Formula & Case & Theory & Remark & Result \\
\hline
metal-insulator-metal stack of amorphous HfO$_2$ and amorphous SiO$_2$ with TiN(001) electrodes (oxygen excess of 1.7 nm⁻²) & Ti atom (bonded to 1 H at 1.76 Å and 6 N at 2.12 to 2.20 Å; bonded to the added H; 4.2 Å into the electrode from the electrode's outer plane against the amorphous HfO2) at interstitial H (3.2 Å into the electrode from the electrode's outer plane against the amorphous HfO2) in a stack & DFT-r2SCAN & one small model of the interface; the stack has a lower, rebuilt form & ground-state Bader charge of Ti 1.77 e \\
hydrogen-passivated Si(110) surface with one H per outermost Si atom & N atom (in F2HN, which has no bond to the surface; bonded to H and 2 F; donating an H bond to F) of reacted NF3 (split into F2HN (with H from the slab, with no bond to the surface) and F (on Si)), coverage 0.80 per nm² & r²SCAN+rVV10 & other products may be lower & d_N-H 1.03 Å; d_N-F 1.41 Å; d(H···F) of the donated H-bond 2.02 Å; height above the topmost non-hydrogen atom of the adsorbate-free surface 3.8 Å \\
α-PbO$_2$-type TiO$_2$ supercell (16 formula units) containing 1 In_Ti and 1 F_O substitutional defects & lowest arrangement found, stress-free, space group P1 & r²SCAN+rVV10 & not checked against measurements; the α-PbO2-type cell's phonons weren't tested & mean distance between titanium and its coordinating neighbours 1.939 Å; effective number of nearest neighbors around Ti 5.5; mean distance between indium and its coordinating neighbours 2.106 Å; effective number of nearest neighbors around In 5.8 \\
amorphous In-Ga-Zn oxide (In:Ga:Zn = 2:3:1) & In atom (bonded to 5 O; 3.38 Å from the defect) at an O vacancy (charge +2; the missing O was bonded to 1 In and 2 Ga; nearest metals Ga at 2.4 Å, In at 2.5 Å, Ga at 3.4 Å, In at 3.4 Å and Ga at 3.4 Å) & HSE06 on r²SCAN geometries & such values missed their lab check, which had only other elements; a learned potential made the glass; includes a lasting rearrangement of the glass; the sign means little, as η is near 1 & ¹¹⁵In quadrupolar coupling constant C_Q -234 MHz \\